Calculated properties

compound; symmetry; method; result
Mg₃Si₄O₁₀(O₂); Cc; r2SCAN+rVV10; "elastic constant (C44) 16.3 GPa; elastic constant (C55) 3.5 GPa; elastic constant (C66) 81.3 GPa; elastic constant (C15) -7.8 GPa; elastic constant (C25) -6.1 GPa; elastic constant (C35) -0.8 GPa"
La₂Ru₂Si; C2/c; r2SCAN meta-GGA; "mean Bader basin volume (La) 22.4 Å³; mean Bader basin volume (Ru) 22.6 Å³; mean Bader basin volume (Si) 18.1 Å³"
Rh₂TiIn; Fm3̄m; r2SCAN meta-GGA; "interband ε2 (3 eV) 29; interband ε2 (5 eV) 8.7"
PaUO₄; P4/mmm; r2SCAN+U; calculated whole band gap of the insulating spin 3.84 eV
Pd₈Al; I4/mmm; r2SCAN meta-GGA; "reflectance (450 nm) 62 %; reflectance (550 nm) 67 %; reflectance (633 nm) 70 %; reflectance (650 nm) 71 %"
Sc₂FeCo₂; Immm; r2SCAN meta-GGA; resistivity times mean free path along worst axis 32.6 ×10⁻¹⁶ Ω m²
VMnAs; Pnma; r2SCAN meta-GGA; magnetic moment 0.33 μB per atom
CoPt₃O₆; Cmmm; r2SCAN+U; "electron density of states mass 3.8 m_e; effective density of conduction states at 300 K 1.9e+20 per cm³; distance to the next conduction band of its spin 0.05 eV; hole mass 0.82 m_e; hole density of states mass 5.5 m_e; effective density of valence states at 300 K 3.2e+20 per cm³"
Hf₄Ti₂Al₃C₃; C2/c; r2SCAN meta-GGA; "states at Fermi level with spin-orbit coupling 0.31 per eV per atom; cohesive energy with spin-orbit coupling 6.35 eV/atom"
Mg₂InTaN₄; I4̄2m; r2SCAN meta-GGA; "electron density of states mass 1.3 m_e; effective density of conduction states at 300 K 3.8e+19 per cm³; distance to the next conduction band 1.39 eV; hole mass 1.9 m_e; hole density of states mass 5.1 m_e; effective density of valence states at 300 K 2.9e+20 per cm³"
tin(II) tetrachloroaluminate (Al₂SnCl₈); C2/c; r2SCAN+rVV10; "mean Bader charge (Al) 2.46 e; mean Bader charge (Sn) 1.40 e; mean Bader charge (Cl) -0.79 e"
Rb₃Ce₃InS₈; R3̄m; r2SCAN+rVV10; volume 29.8 Å³ per atom